Calculated properties

r²SCAN predicts that NbVGa (Imma) has an ω_p of 3.21 eV, an RMS Fermi velocity of 3.06 ×10⁵ m/s, a figure of merit ρ_0λ of 15.9 ×10⁻¹⁶ Ω m², a smallest principal plasma frequency of 2.83 eV, a largest principal plasma frequency of 3.83 eV and a product of resistivity and electron mean free path along the most favourable axis of 11.6 ×10⁻¹⁶ Ω m².
r²SCAN predicts that TaCoZn2 (P4mm) has an ω_p of 4.59 eV, an RMS Fermi velocity of 4.92 ×10⁵ m/s, a figure of merit ρ_0λ of 12.3 ×10⁻¹⁶ Ω m², a smallest principal plasma frequency of 3.99 eV, a largest principal plasma frequency of 4.87 eV and a product of resistivity and electron mean free path along the most favourable axis of 10.2 ×10⁻¹⁶ Ω m².
r²SCAN predicts that Y4IrAg (F-43m) has an ω_p of 1.29 eV, an RMS Fermi velocity of 1.40 ×10⁵ m/s and a figure of merit ρ_0λ of 46.2 ×10⁻¹⁶ Ω m².
r²SCAN gives PdGaAl (F-43m) an ω_p of 8.74 eV, an RMS Fermi velocity of 11.9 ×10⁵ m/s and a figure of merit ρ_0λ of 7.81 ×10⁻¹⁶ Ω m².
r²SCAN predicts that Co3Ir2 (R-3m) has an ω_p of 6.47 eV, an RMS Fermi velocity of 4.51 ×10⁵ m/s, a figure of merit ρ_0λ of 6.93 ×10⁻¹⁶ Ω m², a smallest principal plasma frequency of 5.13 eV, a largest principal plasma frequency of 7.04 eV and a product of resistivity and electron mean free path along the most favourable axis of 5.99 ×10⁻¹⁶ Ω m².
r²SCAN gives PtInGe (C2/m) an ω_p of 5.53 eV, an RMS Fermi velocity of 8.32 ×10⁵ m/s, a figure of merit ρ_0λ of 14.4 ×10⁻¹⁶ Ω m², a smallest principal plasma frequency of 4.50 eV, a largest principal plasma frequency of 6.52 eV and a product of resistivity and electron mean free path along the most favourable axis of 11.2 ×10⁻¹⁶ Ω m².
r²SCAN gives CuAu5 (C2/m) an ω_p of 8.18 eV, an RMS Fermi velocity of 12.4 ×10⁵ m/s, a figure of merit ρ_0λ of 9.36 ×10⁻¹⁶ Ω m², a smallest principal plasma frequency of 7.94 eV, a largest principal plasma frequency of 8.43 eV and a product of resistivity and electron mean free path along the most favourable axis of 8.59 ×10⁻¹⁶ Ω m².
r²SCAN predicts that Hf2Ni3Sn2 (R3m) has an ω_p of 2.46 eV, an RMS Fermi velocity of 3.13 ×10⁵ m/s, a figure of merit ρ_0λ of 26.0 ×10⁻¹⁶ Ω m², a smallest principal plasma frequency of 2.45 eV, a largest principal plasma frequency of 2.49 eV and a product of resistivity and electron mean free path along the most favourable axis of 25.0 ×10⁻¹⁶ Ω m².
r²SCAN gives Sc5Mo2 (I4/mmm) an ω_p of 2.26 eV, an RMS Fermi velocity of 2.69 ×10⁵ m/s, a figure of merit ρ_0λ of 27.6 ×10⁻¹⁶ Ω m², a smallest principal plasma frequency of 0.62 eV, a largest principal plasma frequency of 2.73 eV and a product of resistivity and electron mean free path along the most favourable axis of 19.0 ×10⁻¹⁶ Ω m².
r2SCAN+rVV10 predicts that La4CuTe3 (P2/c) has an ω_p of 1.59 eV, an RMS Fermi velocity of 2.17 ×10⁵ m/s, a figure of merit ρ_0λ of 45.4 ×10⁻¹⁶ Ω m², a smallest principal plasma frequency of 1.27 eV, a largest principal plasma frequency of 1.91 eV and a product of resistivity and electron mean free path along the most favourable axis of 33.7 ×10⁻¹⁶ Ω m².
r²SCAN predicts that Ba6InAl (I4/mmm) has an ω_p of 1.52 eV, an RMS Fermi velocity of 2.67 ×10⁵ m/s, a figure of merit ρ_0λ of 66.0 ×10⁻¹⁶ Ω m², a smallest principal plasma frequency of 0.74 eV, a largest principal plasma frequency of 1.79 eV and a product of resistivity and electron mean free path along the most favourable axis of 50.3 ×10⁻¹⁶ Ω m².
r²SCAN gives PuPd2Si2 (I4/mmm) an ω_p of 3.16 eV, an RMS Fermi velocity of 2.81 ×10⁵ m/s, a figure of merit ρ_0λ of 15.2 ×10⁻¹⁶ Ω m², a smallest principal plasma frequency of 2.96 eV, a largest principal plasma frequency of 3.25 eV and a product of resistivity and electron mean free path along the most favourable axis of 15.1 ×10⁻¹⁶ Ω m².
r²SCAN gives MoCoNi (Imm2) an ω_p of 3.42 eV, an RMS Fermi velocity of 2.78 ×10⁵ m/s, a figure of merit ρ_0λ of 13.9 ×10⁻¹⁶ Ω m², a smallest principal plasma frequency of 3.15 eV, a largest principal plasma frequency of 3.80 eV and a product of resistivity and electron mean free path along the most favourable axis of 10.7 ×10⁻¹⁶ Ω m².
r²SCAN gives TiV2Ir5 (Pbam) an ω_p of 3.11 eV, an RMS Fermi velocity of 2.76 ×10⁵ m/s, a figure of merit ρ_0λ of 15.9 ×10⁻¹⁶ Ω m², a smallest principal plasma frequency of 2.51 eV, a largest principal plasma frequency of 3.53 eV and a product of resistivity and electron mean free path along the most favourable axis of 12.4 ×10⁻¹⁶ Ω m².
r²SCAN predicts that ThCo (Cmcm) has an ω_p of 5.41 eV, an RMS Fermi velocity of 5.89 ×10⁵ m/s, a figure of merit ρ_0λ of 10.4 ×10⁻¹⁶ Ω m², a smallest principal plasma frequency of 4.02 eV, a largest principal plasma frequency of 6.01 eV and a product of resistivity and electron mean free path along the most favourable axis of 8.27 ×10⁻¹⁶ Ω m².
r²SCAN predicts that NbCo10B3 (Fm-3m) has an ω_p of 2.46 eV, an RMS Fermi velocity of 2.77 ×10⁵ m/s, a figure of merit ρ_0λ of 24.9 ×10⁻¹⁶ Ω m² and a transport spin polarization of 23 %.
r²SCAN gives Co4Ni (Immm) an ω_p of 7.25 eV, an RMS Fermi velocity of 4.98 ×10⁵ m/s, a figure of merit ρ_0λ of 6.50 ×10⁻¹⁶ Ω m², a smallest principal plasma frequency of 7.02 eV, a largest principal plasma frequency of 7.61 eV and a product of resistivity and electron mean free path along the most favourable axis of 5.91 ×10⁻¹⁶ Ω m².
r²SCAN predicts that ScAuSi (P21/m) has an ω_p of 1.25 eV, an RMS Fermi velocity of 2.71 ×10⁵ m/s, a figure of merit ρ_0λ of 90.9 ×10⁻¹⁶ Ω m², a smallest principal plasma frequency of 1.03 eV, a largest principal plasma frequency of 1.37 eV and a product of resistivity and electron mean free path along the most favourable axis of 78.9 ×10⁻¹⁶ Ω m².
r²SCAN gives NbNi3Ga2 (P4/mmm) an ω_p of 6.18 eV, an RMS Fermi velocity of 5.29 ×10⁵ m/s, a figure of merit ρ_0λ of 7.23 ×10⁻¹⁶ Ω m², a smallest principal plasma frequency of 4.90 eV, a largest principal plasma frequency of 6.73 eV and a product of resistivity and electron mean free path along the most favourable axis of 6.12 ×10⁻¹⁶ Ω m².
r²SCAN gives Fe2Sb3Se (Pm) an ω_p of 2.53 eV, an RMS Fermi velocity of 3.69 ×10⁵ m/s, a figure of merit ρ_0λ of 30.7 ×10⁻¹⁶ Ω m², a smallest principal plasma frequency of 1.71 eV, a largest principal plasma frequency of 3.66 eV and a product of resistivity and electron mean free path along the most favourable axis of 15.8 ×10⁻¹⁶ Ω m².
r²SCAN gives Zr2BS MAX phase an ω_p of 4.08 eV, an RMS Fermi velocity of 5.19 ×10⁵ m/s, a figure of merit ρ_0λ of 15.5 ×10⁻¹⁶ Ω m², a smallest principal plasma frequency of 1.67 eV, a largest principal plasma frequency of 4.86 eV and a product of resistivity and electron mean free path along the most favourable axis of 10.9 ×10⁻¹⁶ Ω m².
r2SCAN+rVV10 predicts that La3MgO (Pm-3m) has an ω_p of 4.43 eV, an RMS Fermi velocity of 5.32 ×10⁵ m/s and a figure of merit ρ_0λ of 13.4 ×10⁻¹⁶ Ω m².
r²SCAN predicts that Pt2CuSn (P4/mmm) has an ω_p of 6.48 eV, an RMS Fermi velocity of 9.44 ×10⁵ m/s, a figure of merit ρ_0λ of 11.4 ×10⁻¹⁶ Ω m², a smallest principal plasma frequency of 5.39 eV, a largest principal plasma frequency of 8.24 eV and a product of resistivity and electron mean free path along the most favourable axis of 7.11 ×10⁻¹⁶ Ω m².
r²SCAN gives Ta5W4Zn (P4/mmm) an ω_p of 4.96 eV, an RMS Fermi velocity of 4.86 ×10⁵ m/s, a figure of merit ρ_0λ of 10.9 ×10⁻¹⁶ Ω m², a smallest principal plasma frequency of 2.78 eV, a largest principal plasma frequency of 5.75 eV and a product of resistivity and electron mean free path along the most favourable axis of 8.19 ×10⁻¹⁶ Ω m².